DFT-HSE06 predicts that NaBa2Nb3O10 (Amm2) has a calculated least direct gap of 3.07 eV. r²SCAN+rVV10 predicts that Cu2PdBr4 (P4/mcc) has a volume of 23.9 Å³/atom.